Computed values

When ZrPtNi2Pd2 in No. 44 is calculated with HISS, the computed bandgap energy is 0.00 eV. When Ba3In2Sn3 in No. 63 is calculated with HSE, the bulk modulus K is 31 GPa. When a substitutional bismuth impurity at the cobalt site (BiCo) in CoSn2 in No. 140 (1 in 8) is calculated with DFT-LDA, the electronic density of states near the Fermi level (within about 0.4 eV) is 0.673 states/eV per atom. When a substitutional aluminum impurity at the arsenic site (AlAs) in Ba4AsSe2 in No. 63 (16.7% Al) is calculated with GGA-PBEsol, the electronic density of states near the Fermi level (within about 0.4 eV) is 0.599 states/eV per atom. We ran rMS-RPBEl on a (110)-oriented surface of Zr2NbIn in No. 123 (5.0 Å film) and found that its work function is 3.95 eV. We ran r²SCAN on a neutral iridium vacancy (VIr) in Sc2IrNi3 in No. 166 (24-atom cell, from the pure elements) and found that its ΔE_f is 3.35 eV. When neutral aluminum on the tin site (AlSn) in Pt5AlSn in No. 123 (28-atom cell) is calculated with WC, the electronic density of states near the Fermi level (within about 0.4 eV) is 0.528 states/eV per atom. When a substitutional tin impurity at the indium site (SnIn) (site 7 of 8) in ordered InP0.5As0.375Sb0.125 in No. 8 (1 in 16) is calculated with DFT-LDA (remark: doubtful: it includes the strain energy of another functional's geometry), the substitution energy is 0.88 eV. We ran DFT-LDA on a substitutional gold impurity at the platinum site (AuPt) in fluorite-type PtSn2 (1 in 8) and found that its substitution energy is 1.12 eV. When a (110)-oriented surface of TaPd2Zn in No. 123 (6.0 Å film) is calculated with HSE, the work function is 4.28 eV. When Ba2CaCdTi2Se8 in No. 6 is calculated with vdW-DF (remark: doubtful: it includes the strain energy of another functional's geometry), the mixing energy relative to BaCdTiSe4 and BaCaTiSe4 in the P21/m structure is 12.93 meV per atom. When VPd5 in Cmmm is calculated with vdW-DF-cx, the net spin moment is 0.15 Bohr magnetons per atom. We ran mBEEF on a substitutional ruthenium impurity at the vanadium site (Ru_V) in A15 V3Pd (1 in 24) and found that its electronic density of states near the Fermi level (within about 0.4 eV) is 1.237 states/eV per atom. When BiSb5Se9 in No. 157 is calculated with BLYP+D3 (remark: doubtful: it includes the strain energy of another functional's geometry), the enthalpy of formation is -0.26 eV atom⁻¹. We ran GGA-PBEsol on neutral palladium on the indium site (PdIn) (next to 7 Pd and 1 Pt) in PtPd3In4 in No. 166 (32-atom cell) and found that its electronic density of states near the Fermi level (within about 0.4 eV) is 0.366 states/eV per atom. When a neutral platinum vacancy (VPt) (next to 6 La and 1 Ru) in La6RuPt2Pd in No. 146 (30-atom cell, from the pure elements) is calculated with PET-OMat-S (machine-learned potential), the ΔE_f is 2.42 eV. When a (001)-oriented surface of FeCoNi3 in No. 63 (5.2 Å film) is calculated with GGA-PBEsol, the net spin moment is 1.38 Bohr magnetons per atom. We ran SevenNet-0 (machine-learned potential) on a neutral zirconium vacancy (VZr) in Hf3ZrN in No. 221 (35-atom cell, from the pure elements) and found that its ΔE_f is 0.67 eV. We ran PET-OMAD-S (machine-learned potential) on a (100)-oriented surface of AgCd2GaS4 in No. 121 (8.6 Å film) and found that its surface energy is 0.66 J/m2. When a substitutional nitrogen impurity at the sulfur site (NS) (site 5 of 5) in ordered ZrS1.25Se0.25Te0.5 in No. 6 (1 in 15) is calculated with optB88-vdW, the electronic density of states near the Fermi level (within about 0.4 eV) is 0.151 states/eV per atom. When the (10-10) surface of MgLaAg2 in P63/mmc (8.3 Å film) is calculated with WC (remark: doubtful: it includes the strain energy of another functional's geometry), the surface energy is 1.32 J/m2. When neutral antimony on the copper site (SbCu) in Zr5CuSb3 in No. 193 (36-atom cell, from the pure elements) is calculated with optPBE-vdW (remark: doubtful: it includes the strain energy of another functional's geometry), the ΔE_f is -0.18 eV. We ran HSE on a (100)-oriented surface of Ca2Au2Al in No. 15 (14.8 Å film) and found that its computed bandgap energy is 0.00 eV. We ran r²SCAN on a neutral fluorine vacancy (VF) (site 1 of 3) in CsY2F7 in No. 65 (40-atom cell) and found that its M_tot per cell is 1 Bohr magnetons and its maximum spin magnetic moment on a single atom is 0.056 Bohr magnetons.